Simulation summary

| Crystal | System | Theory | Remark | Result |
|---|---|---|---|---|
| near-interfacial V_O in an amorphous Al₂O₃/InGaZnO₄ bilayer, both layers amorphous | 1.4 Å into the amorphous Al2O3 from interface 2, at a site bonded to 3 Al | DFT (r2SCAN) | one site in one model; one charge is only metastable; the same calculation in HSE06 missed its lab check | E(+1/0) − EV, with EV of amorphous InGaZnO₄ 1.73 eV |
| an O vacancy near the interface of amorphous SiO2 on amorphous InGaZnO4 | 4.3 Å into the amorphous InGaZnO4 from interface 2, at a site bonded to 4 Zn | DFT (r2SCAN) | one site in one model; a metastable level in HSE06; the glass itself may hold the carrier; includes a wider rearrangement of the stack; the same calculation in HSE06 missed its lab check | E(+1/0) − EV, with EV of amorphous InGaZnO₄ 0.84 eV |
| an O vacancy with added H near the interface of amorphous HfO2 on amorphous InGaZnO4 | 1.0 Å into the amorphous InGaZnO4 from interface 1 | hybrid DFT (HSE06) | one site in one model; a metastable level; the glass itself may hold the carrier; the passivant doesn't stay bonded at the defect; includes a wider rearrangement of the stack; its depth differs with its charge; this method missed its lab check | E(+2/+1) − EV, with EV of amorphous InGaZnO₄ 2.12 eV |